DFT results

Formula  Symmetry  Method  Remark  Formation energy [eV/atom]
rhombohedral Si₃NbC₂N₂  R3m  PBEsol  -  -0.19
orthorhombic SnPbS₂  Amm2  rev-vdW-DF2  -  -0.63
tetragonal Rh₁₂Mn₂CrTi  I4/mmm  r2SCAN  -  -0.31
C6H8B2Te4  P-1  r²SCAN+rVV10  doubtful: it includes the strain energy of another functional's geometry  0.11